Compound; Space group; System; Functional; ΔE vs. the undeformed cell [meV/atom]; σ (uniaxial, tension positive) [GPa]
Tl2TaNbO6; P4/mmm; +2% axial strain in the [110] direction; GGA-PBEsol; 3.824; 4.856